Simulation summary

amorphous 3:1:1 indium-gallium-zinc oxide, Ga atom (bonded to 5 O at 1.87 to 2.16 Å), defect-free, quenched sample 4 by HSE06 on r2SCAN geometries (remark: such values missed their lab check; a learned potential made the glass) → ⁷¹Ga C_Q -14.5 MHz
aqueous conversion of [In(C6H6O7)(H2O)4]⁺ (capped trigonal prismatic, singlet, ligand bound by 1 alcohol OH and 2 carboxyl O, protonated at carboxyl O and coordinated alcohol O) to [In(C6H6O7)(H2O)6]⁺ (pentagonal bipyramidal, singlet, ligand bound by 1 carboxyl O, protonated at alcohol O and carboxyl O), balanced by liquid water; ligand, in any protonation state: citrate by ωB97M-V/SMD//B3LYP-D4 with 12 explicit outer waters and a learned potential's vibrations (remark: not checked against measurements; unsure by about 10 kJ/mol) → standard ΔG at 25 °C 33.0 kJ mol⁻¹
a-Al₂O₃ with a surface OH coverage of 7.2 per nm², reaction O-H* + WF6 → O-WF5* + HF at a full inhibitor layer of acetic acid (bound by AcOH + OH* → C2H3O2* + H2O; 5.4 per nm²), less one molecule per cell,, 1.11 nm² cell, gas at 10 Pa by transition-state theory on optB88-vdW//r2SCAN+rVV10 (remark: not checked against measurements; one patch of a glass that a learned potential made; the reference layer relaxed to a lower form; the slab has a lower form; with estimated vibrations) → Arrhenius activation energy of the reaction from the adsorbed state at 400 °C 1.68 eV, log10 of the rate constant from the adsorbed state in s⁻¹ at 400 °C -1.6, log10(k_rev/s⁻¹) at 400 °C 8.0, base-10 logarithm of the reactive sticking coefficient, 400 °C -13.2
IrF adsorbed on Al/Ir-terminated IrAl(110) by rev-vdW-DF2 → d_min(Ir–Al), adsorbate Ir to surface Al 2.36 angstrom, shortest adsorbate-surface Ir-Ir bond length 2.64 angstrom, adsorbate Ir–F bond length 1.88 angstrom
Mo(110) with a (2×1) overlayer of 0.5 ML O in threefold hollow sites, reaction H2 → H* + H* (on the surface's metal atoms), 1.12 nm² cell by rev-vdW-DF2//r2SCAN+rVV10 (remark: not checked against measurements) → reaction energy with the products still adsorbed, referenced to the separated reactants -0.77 eV
the gas-phase dissociation InCl(PH3)⁺ → InCl + PH3⁺ by ωB97M-V//ωB97X-D3(BJ) (remark: not checked against measurements) → energy of dissociation at 0 K 1.71 eV
perovskite SrTiO3 with 2 Nb for Ti and 1 Sr vacancy in 8 formula units, lowest arrangement found, stress-free, space group P2, pseudocubic axes a ≤ b ≤ c by r2SCAN+rVV10 (remark: not checked against measurements) → cell parameter a 3.891 angstrom, b 3.900 angstrom, unit-cell edge length c 3.948 angstrom, unit-cell volume per formula unit (V/Z) 59.90 Å^3, mean metal–anion–metal bridging angle between octahedra 169.9 degrees, maximum angular distortion of the unit cell from 90° 0.1 degrees
glassy AlOF, reaction AlCl2* + F* + HCl(g) → AlCl3* + HF(g) at a top Al atom (originally bonded to 4 F and 2 O), in a rebuilt form of the surface, 1.39 nm² cell by HSE06-D3(BJ)//r2SCAN+rVV10 (remark: not checked against measurements; a state may be metastable; one site of one small amorphous model) → ΔE_uptake of the ligand 0.62 eV
H-passivated Ge(100)-2×1 surface made up of H–Ge–Ge–H dimers, loss peak (mostly the Ge-H stretch of GeH bonded to three Ge) in the infrared difference spectrum (after less before, reacting groups only, field normal to the surface, 20 cm-1 line width) of the step Ge-H* + HfCl4 → Ge-Cl* + HfHCl3, 1.3 nm² cell by r2SCAN+rVV10 (remark: not checked against measurements; this method's intensities are noisy on Si and Ge, and weak ones by twofold or more; the product may have lower forms) → IR intensity loss per cell (equivalent single line of the same peak height) 28 km/mol
Cu2O(100) with 5.6 bridging OH per nm² (a model of copper's native oxide), reaction HfCp2Me2 → Hf(C5H5)2Me* + Me* (with one of the surface's OH pulled off it and onto the Hf in the product's settled form, so that the unit has no bond to the surface; HfCp2Me2 = bis(cyclopentadienyl)dimethylhafnium), 1.43 nm² cell, gas at 10 Pa by transition-state theory on optB88-vdW//r2SCAN+rVV10 (remark: r2SCAN+rVV10 missed its lab check on sticking probabilities; a product has no bond to the surface, and might desorb; the product can fall back, so it assumes a further step that takes 1 s; with estimated vibrations) → log10 of the net rate per site in s⁻¹ at 150 °C, ignoring competing reactions -3.9, log10 of the net rate per site in s⁻¹ at 250 °C, ignoring competing reactions -3.7, log10 of the net rate per site in s⁻¹ at 350 °C, ignoring competing reactions -3.5, log10 of the net rate per site in s⁻¹ at 450 °C, ignoring competing reactions -3.5
nitrogen substituting for oxygen in amorphous InGaZnO₄ generated with a cooling rate of 3 K/ps, at an O site originally bonded to Ga at 1.84 Å, In at 2.06 Å, In at 2.12 Å, Fermi level at the conduction band minimum, against ½N2 and ½O2 by r2SCAN (remark: a learned potential made the glass; not checked against measurements, and a related check on crystals missed; a single hole may be bound too weakly; one site in one model) → energy required to form the defect in charge state 0 4.52 eV
clean (110) surface of molybdenum in comparison with amorphous SiO₂ bearing 4.1 OH per square nanometer, initial uptake of MoO2Cl2 after the inhibitor HCOOH (100 Pa; a layer with a one-molecule gap in each cell wherever it stays), precursor at 10 Pa by transition-state theory on optB88-vdW//r2SCAN+rVV10 (no better than guessing on published processes) (remark: r2SCAN+rVV10 missed its lab check on sticking probabilities; first steps on ideal surfaces, not a film's selectivity; one patch of a glass that a learned potential made; the limits are for a further step that takes 1 s or no time; the slab has a lower form; this approach missed its lab check on selectivity; uptake on SiO2 may be too low) → lower bound on the uptake rate on Mo(110) relative to that on SiO₂ at 250 °C, as log10 -0.8, maximum log10 ratio of uptake rates, Mo(110) over SiO₂, at 250 °C (upper bound) 7.6
fragmentation of surface-bound Mo(N(CH₃)₂)(NH₂) into Mo(NH₂) and N(CH₃)₂ adsorbates on Mo/N-terminated beta-Mo₂N(001) by r2SCAN+rVV10//rev-vdW-DF2 (remark: the same calculation in rev-vdW-DF2 missed its lab check; the saddle has no imaginary mode on a rigid slab; an earlier saddle may be higher) → activation energy from the adsorbed reactant 1.25 eV
Si, Hᵢ–Zn_Si complex, charge 0, spin 1/2, about C1 symmetry, nucleus: Si with 4 Si at 2.36 to 2.37 Å, 3.76 Å from the atom with the most spin by DD-PBE0 on HSE06 geometries (remark: probably depends on the cell's size) → spin density integrated over the atom's Voronoi cell 0.027 electrons
A-La₂O₃, Wᵢ defect, in the growth that favours it most, with chemical potentials relative to the elements of 0 eV for W by r2SCAN with HSE06 band edges (remark: a lower state may be missing; not checked against measurements) → defect formation energy of the +3 charge state for EF at the valence band edge -4.03 eV, defect formation energy of the +2 charge state for EF at the valence band edge -1.17 eV, defect formation energy of the +1 charge state for EF at the valence band edge 2.16 eV, defect formation energy of the 0 charge state for EF at the valence band edge 6.10 eV
B-O bond-breaking reaction in wet etching of borosilicate glass (modeled as a B(OH)₂-OSi(OH)₃ cluster) by aqueous NH₂O⁻, 3 further explicit waters, etchant at 1 mol/L, associative path by r2SCAN-D4/SMD//B3LYP-D4 (remark: this method missed its lab check) → ΔG(separated reactants → reactant complex) at 25 °C -43.0 kJ mol⁻¹, Gibbs energy of activation Δ‡G for TS1 measured from the isolated reactants (formation of the B-O bond, 25 °C) -11.8 kJ mol⁻¹, relative Gibbs energy of the intermediate adduct (25 °C, separated reactants taken as zero) -46.4 kJ mol⁻¹, relative free energy of TS2 at 25 °C (B-O cleavage, separated reactants taken as zero) -2.9 kJ mol⁻¹, relative Gibbs energy of the post-reaction complex (25 °C, separated reactants as zero) -13.1 kJ mol⁻¹